Simulation summary

We ran r2SCAN+D4 on chalcopyrite AgAlSe2 (+2% uniaxial strain along [100]) and found that its energy relative to the unstrained structure is 1.085 meV atom⁻¹ and its uniaxial normal stress (compression negative) is 0.732 GPa.
When alpha-VIr (-1% uniaxial strain along [100]) is calculated with SevenNet-l3i5 (machine-learned potential) (remark: doubtful: it relaxed to a cell whose proportions differ from the given one's by over 8%), the energy relative to the unstrained structure is 0.171 meV atom⁻¹ and the uniaxial normal stress (compression negative) is -0.389 GPa.
When Al3 In1 P1 Sb3 (R3m) (-3% uniaxial strain along [11-20], other dimensions held) is calculated with AM05, the energy relative to the unstrained structure is 8.327 meV atom⁻¹ and the uniaxial normal stress (compression negative) is -3.185 GPa.
We ran r2SCAN+rVV10 on t-Se (-0.75% uniaxial strain along [1-100]) (remark: doubtful: it relaxed to a cell whose proportions differ from the given one's by over 8%) and found that its energy relative to the unstrained structure is 0.054 meV atom⁻¹ and its uniaxial normal stress (compression negative) is -0.085 GPa.
We ran r2SCAN+D3(BJ) on LaCu2BiO2Se2 (P4mm) (+1.5% biaxial strain in the (100) plane, other dimensions held) and found that its energy relative to the unstrained structure is 4.649 meV atom⁻¹ and its mean in-plane normal stress in the tension-positive convention is 2.755 GPa.
When Ca4 Cs2 K1 Rb1 Sb4 (I4mm) (-0.5% uniaxial strain along [100]) is calculated with MACE-MPA-0 (machine-learned potential), the energy relative to the unstrained structure is 0.103 meV atom⁻¹ and the uniaxial normal stress (compression negative) is -0.161 GPa.
We ran r2SCAN on As2 In5 P1 Sb2 (Imm2) (+2.4% shear strain between [100] and [001]) and found that its energy relative to the unstrained structure is 1.881 meV atom⁻¹ and its σ_shear is 0.831 GPa.
We ran PET-OMat-S (machine-learned potential) on Be1 Ge1 Na2 S1 Se3 (P1) (+1.5% biaxial strain in the (001) plane, other dimensions held) and found that its energy relative to the unstrained structure is 2.773 meV atom⁻¹ and its mean in-plane normal stress in the tension-positive convention is 1.204 GPa.
We ran r2SCAN on Ba1 I6 K2 Sr1 (R3) (-0.5% biaxial strain in the (0001) plane) and found that its energy relative to the unstrained structure is 0.124 meV atom⁻¹ and its mean in-plane normal stress in the tension-positive convention is -0.080 GPa.
When Ba1 Pb4 Sr1 Te6 (C2/m) (-2.4% uniaxial strain along [010]) is calculated with r2SCAN, the energy relative to the unstrained structure is 2.844 meV atom⁻¹ and the uniaxial normal stress (compression negative) is -1.016 GPa.
We ran PET-OMat-S (machine-learned potential) on Th3P4-type Zr3N4 (+1% biaxial strain in the (110) plane) and found that its energy relative to the unstrained structure is 2.424 meV atom⁻¹ and its mean in-plane normal stress in the tension-positive convention is 3.403 GPa.
We ran MACE-MPA-0 (machine-learned potential) on Mg2 O6 Sc1 Ta1 (R3) (-0.75% biaxial strain in the (0001) plane) and found that its energy relative to the unstrained structure is 1.302 meV atom⁻¹ and its mean in-plane normal stress in the tension-positive convention is -2.472 GPa.
When Al4 As4 Ga2 N1 P1 (Cm) (+1.5% shear strain between [001] and [010]) is calculated with PBEsol, the energy relative to the unstrained structure is 0.700 meV atom⁻¹ and the σ_shear is 0.752 GPa.
When α-PbO2-type GeO2 (Pbcn) (+1.8% shear strain between [001] and [010]) is calculated with PET-OMAD-S (machine-learned potential), the energy relative to the unstrained structure is 1.154 meV atom⁻¹ and the σ_shear is 2.225 GPa.
When Hg1 Te1 (P42/mnm) (+1% biaxial strain in the (001) plane) is calculated with PBEsol, the energy relative to the unstrained structure is 1.156 meV atom⁻¹ and the mean in-plane normal stress in the tension-positive convention is 0.506 GPa.
When Ba1 Cu2 Ge1 Se4 (I222) (+1.5% biaxial strain in the (001) plane) is calculated with OFR2, the energy relative to the unstrained structure is 2.182 meV atom⁻¹ and the mean in-plane normal stress in the tension-positive convention is 1.069 GPa.
We ran r2SCAN on Ga2 Mg1 Se2 Te2 (C2) (-1% biaxial strain in the (100) plane) and found that its energy relative to the unstrained structure is 0.986 meV atom⁻¹ and its mean in-plane normal stress in the tension-positive convention is -0.552 GPa.
When GaAl2As3 (P3m1) (+1.6% biaxial strain in the (11-20) plane) is calculated with GFN1-xTB (tight binding), the energy relative to the unstrained structure is 4.151 meV atom⁻¹ and the mean in-plane normal stress in the tension-positive convention is 1.827 GPa.
When Nb5Ag (Cmmm) (-1.5% uniaxial strain along [100]) is calculated with MACE-MPA-0 (machine-learned potential), the energy relative to the unstrained structure is 1.251 meV atom⁻¹ and the uniaxial normal stress (compression negative) is -1.462 GPa.
When V4GaGe (P4/mmm) (+2% biaxial strain in the (001) plane) is calculated with SevenNet-l3i5 (machine-learned potential), the energy relative to the unstrained structure is 8.186 meV atom⁻¹ and the mean in-plane normal stress in the tension-positive convention is 4.615 GPa.
We ran PET-OMat-S (machine-learned potential) on TaNi5 (Cmmm) (-1.5% biaxial strain in the (001) plane) and found that its energy relative to the unstrained structure is 4.753 meV atom⁻¹ and its mean in-plane normal stress in the tension-positive convention is -4.444 GPa.
We ran bond-order (force field) on Cd6Te5Se (Cm) (+2.25% biaxial strain in the (010) plane) and found that its energy relative to the unstrained structure is 6.744 meV atom⁻¹ and its mean in-plane normal stress in the tension-positive convention is 1.449 GPa.
When Al1 As1 In1 P1 (Pmm2) (-0.75% uniaxial strain along [001]) is calculated with rMS-RPBEl, the energy relative to the unstrained structure is 0.437 meV atom⁻¹ and the uniaxial normal stress (compression negative) is -0.535 GPa.
We ran LDA on Cl4 In1 K2 Rb1 (P2/m) (+1.5% biaxial strain in the (001) plane, other dimensions held) and found that its energy relative to the unstrained structure is 2.087 meV atom⁻¹ and its mean in-plane normal stress in the tension-positive convention is 0.724 GPa.
We ran Stillinger-Weber (force field) on S1 Se1 Zn2 (P3m1) (+1% biaxial strain in the (0001) plane) and found that its energy relative to the unstrained structure is 1.811 meV atom⁻¹ and its mean in-plane normal stress in the tension-positive convention is 1.378 GPa.
We ran LDA on Cd4 Mg1 Se5 Te1 Zn1 (Cm) (-3% biaxial strain in the (001) plane) and found that its energy relative to the unstrained structure is 11.09 meV atom⁻¹ and its mean in-plane normal stress in the tension-positive convention is -2.207 GPa.
When Ge4 Si1 Sn5 (Imm2) (+0.75% shear strain between [001] and [100]) is calculated with HSE06, the energy relative to the unstrained structure is 0.224 meV atom⁻¹ and the σ_shear is 0.337 GPa.
When rutile SnO2 (P42/mnm) (-0.75% biaxial strain in the (100) plane) is calculated with PET-MAD-S 1.6 (machine-learned potential), the energy relative to the unstrained structure is 1.115 meV atom⁻¹ and the mean in-plane normal stress in the tension-positive convention is -1.956 GPa.
We ran WC on PtS (P42/mmc) (-0.5% uniaxial strain along [100]) and found that its energy relative to the unstrained structure is 0.260 meV atom⁻¹ and its uniaxial normal stress (compression negative) is -0.749 GPa.
When half-Heusler YPdSb (F-43m) (-1.2% biaxial strain in the (001) plane) is calculated with LDA, the energy relative to the unstrained structure is 3.651 meV atom⁻¹ and the mean in-plane normal stress in the tension-positive convention is -2.217 GPa.
When Hg2 Mg1 S6 Zn3 (Cm) (+4.5% shear strain between [001] and [010]) is calculated with r2SCAN, the energy relative to the unstrained structure is 3.082 meV atom⁻¹ and the σ_shear is 0.995 GPa.
We ran r2SCAN on Ga1 N4 Sc3 (Pmmm) (+0.8% biaxial strain in the (010) plane) and found that its energy relative to the unstrained structure is 1.714 meV atom⁻¹ and its mean in-plane normal stress in the tension-positive convention is 3.280 GPa.